Calculated properties

Task: estimate the HSE06 result for SrPbZn2O2S2 [P3m1] (remark: doubtful: it includes the strain energy of another functional's geometry).
Answer: E_f -1.46 eV/atom

Task: estimate the PET-OMat-S (machine-learned potential) result for a neutral hafnium-site vacancy (V_Hf) in Ir9Hf2Sc [P4/mmm, tetragonal] (supercell size: 24 atoms, reference: pure elements).
Answer: E_form 5.93 eV

Q: What does r²SCAN give for a neutral native platinum interstitial (Pt_i) in Pt3VLa2Si4 [P-4m2, tetragonal] (30 atoms per supercell) (remark: doubtful)?
A: The electronic density of states near the Fermi level (within about 0.4 eV) is 0.438 states/eV per atom, the spin polarization near the Fermi level is 3.19 %, the net spin magnetic moment per cell is 2.26 μB and the max. atomic spin moment m_s is 1.928 μB.

Task: estimate the HSE06 result for the (11-20) surface of Al6CuNiPt2 [P3m1, trigonal] (film thickness 6.2 Å).
Answer: electronic density of states near the Fermi level (within about 0.2 eV) 0.335 states/eV per atom

Q: What does HSEsol give for the (100) surface of Cs3H2F [I4/mmm, tetragonal] (film thickness 4.3 Å)?
A: The electron affinity (EA) is 0.50 eV.

Q: What does HSE06 give for the (100) surface of Ni3Rh4Ge [I4/mmm, tetragonal] (film thickness 5.7 Å)?
A: The calculated E_g is 0.00 eV.

Q: What does HSE06 give for the (110) surface of RuBa2NaO6 [Fm-3m, cubic] (film thickness 5.8 Å)?
A: The electron affinity (EA) is 4.23 eV.

Task: estimate the GGA-PBEsol result for Tl2PdHgCl6 [C2/m].
Answer: E_f -0.76 eV/atom

Q: What does r²SCAN give for Tl4Cr2F2ICl5 [C2/m]?
A: The net magnetization is 0.57 μB per atom.

Task: estimate the LDA result for the (100) surface of In3Ga2As5 [C2] (9.4 Å film) (remark: doubtful: it includes the strain energy of another functional's geometry).
Answer: E_surf 1.00 J/m^2

Task: estimate the r²SCAN result for a neutral molybdenum-site vacancy (V_Mo) (site 4 of 4) in ordered MoS1.75Te0.25 [P3m1, trigonal] (supercell size: 36 atoms, reference: pure elements) (remark: doubtful: it includes the strain energy of another functional's geometry).
Answer: E_form 3.83 eV

Q: What does HSE06 give for a (110) film of Ca3Sr4 (≈10-Å-thick layer, film plane {110} in the underlying cubic frame)?
A: The calculated E_g is 0.00 eV.

Task: estimate the LDA result for the (10-10) surface of Rh3ZrGe2 [P6_3/mmc, hexagonal] (film thickness 3.7 Å).
Answer: calculated E_g 0.00 eV

Task: estimate the BEEF-vdW result for the (10-10) surface of 2H delafossite AlCuO2 (film thickness 9.9 Å) (remark: doubtful: it includes the strain energy of another functional's geometry).
Answer: E_surf 0.95 J/m^2

Q: What does GGA-PBEsol give for W6V5Ti [Immm, orthorhombic]?
A: The minimum optical phonon frequency ω_min at the Γ point (imaginary modes negative) is 119.8 cm⁻¹.

Task: estimate the MS-PBEl result for a neutral rubidium-site vacancy (V_Rb) in CuRbCl3 [I4/mmm, tetragonal] (40 atoms per supercell).
Answer: net spin magnetic moment per cell 1 μB